Calculated properties

LAK gives β-MgPd3 (r2SCAN-relaxed structure) an average carrier speed at the Fermi level of 6.56 ×10⁵ m/s.
DFT-PBEsol gives Li7Sn2 in #65 (DFT-r2SCAN optimised structure, c0 < a0 < b0) an average carrier speed at the Fermi level of 5.67 ×10⁵ m/s.
r2SCAN + spin-orbit coupling predicts that Ta3Al2C in #213 (r2SCAN-relaxed structure) has an average carrier speed at the Fermi level of 2.95 ×10⁵ m/s.
DFT-PBEsol gives WBe12 in #139 (r2SCAN-relaxed structure) an average carrier speed at the Fermi level of 7.59 ×10⁵ m/s.
DFT-r2SCAN predicts that Hf2Ga3 in #43 (DFT-r2SCAN optimised structure, c0 < a0 < b0) has an average carrier speed at the Fermi level of 4.81 ×10⁵ m/s.
DFT-PBEsol gives Zr3Cu2Zn in #227 (r2SCAN-relaxed structure) an average carrier speed at the Fermi level of 1.98 ×10⁵ m/s.
DFT-PBEsol predicts that LaMgAg in #189 (r2SCAN-relaxed structure) has an average carrier speed at the Fermi level of 3.16 ×10⁵ m/s.
DFT-r2SCAN predicts that L21 Ni2ZrAl (r2SCAN-relaxed structure) (remark: the lattice has imaginary phonons at 295 K in one or more functionals) has an average carrier speed at the Fermi level of 3.97 ×10⁵ m/s.
DFT-PBEsol predicts that TaMo2B2 in P4/mbm (r2SCAN structure) has an average carrier speed at the Fermi level of 5.08 ×10⁵ m/s.
DFT-r2SCAN predicts that Hf2PdSb3 in #115 (r2SCAN-relaxed structure) has an average carrier speed at the Fermi level of 6.35 ×10⁵ m/s.
DFT-r2SCAN predicts that LaIrSi3 in #107 (r2SCAN-relaxed structure) has an average carrier speed at the Fermi level of 6.46 ×10⁵ m/s.
r2SCAN + spin-orbit coupling gives B19 MoRh (r²SCAN meta-GGA geometry, axes labelled c, a, b from longest to shortest) (remark: the lattice has imaginary phonons at 295 K in one or more functionals) an average carrier speed at the Fermi level of 6.23 ×10⁵ m/s.
DFT-PBEsol gives YCI in C2/m (r2SCAN structure, axes b < a < c) (remark: without dispersion, so weakly bound layers or chains may lie too far apart) an average carrier speed at the Fermi level of 5.58 ×10⁵ m/s.
r2SCAN + spin-orbit coupling gives hexagonal close-packed strontium (r2SCAN-relaxed structure) an average carrier speed at the Fermi level of 4.63 ×10⁵ m/s.
DFT-PBEsol predicts that TaNi3 in P21/m (r2SCAN structure, axes a < b < c) has an average carrier speed at the Fermi level of 3.07 ×10⁵ m/s.
r2SCAN + spin-orbit coupling gives SrTl in Pm-3m (r2SCAN structure) an average carrier speed at the Fermi level of 8.19 ×10⁵ m/s.